{"compound": "perovskite CaTiO3 with 1 Y for Ti and 1 Nb for Ti in 8 formula units", "system": "lowest arrangement found, stress-free, space group P1, pseudocubic axes a ≤ b ≤ c", "method": "r2SCAN+rVV10", "remark": "not checked against measurements", "lattice constant a [Å]": 3.860, "length of lattice vector b [Å]": 3.868, "c [Å]": 3.884, "V/Z [Å3]": 57.96, "average cation–anion–cation bond angle between linked octahedra [degrees]": 150.6, "greatest deviation of any interaxial angle from 90° [degrees]": 1.4}
{"compound": "clean (100)-oriented TiN surface", "system": "tricarbonyl(trimethylenemethane)ruthenium adsorbed on a full inhibitor layer of pivalic acid (bound by tBuCOOH → C5H9O2* + ½ H2; 3.9 per nm²), 1.78 nm² cell", "method": "optB88-vdW//r2SCAN+rVV10", "remark": "not checked against measurements; its electronic state is in doubt; the reference layer relaxed to a lower form", "adsorption energy for molecular (undissociated) adsorption, negative if favourable [eV]": -0.49}
{"compound": "non-crystalline In–Ga–Zn oxide with [In]:[Ga]:[Zn] = 2:1:2", "system": "O atom (bonded to 2 In and 2 Zn; 2.90 Å from the defect) at an O vacancy holding one H (charge +1; as H on metal; the missing O was bonded to 3 In; nearest metals In at 2.1 Å, In at 2.1 Å, In at 2.6 Å, In at 3.3 Å and Zn at 3.5 Å)", "method": "DFT (r2SCAN)", "remark": "such values missed their lab check; a learned potential made the glass", "¹⁷O C_Q [MHz]": -1.99, "electric field gradient asymmetry parameter": 0.42}
{"compound": "gas-phase reaction e + Ni(CO) → CO⁺ + Ni + 2e", "method": "CCSD(T)//ωB97X-D3(BJ)", "remark": "not checked against measurements; some of this molecule's thresholds have a large triples correction", "thermochemical reaction threshold ΔE(0 K) [eV]": 16.01}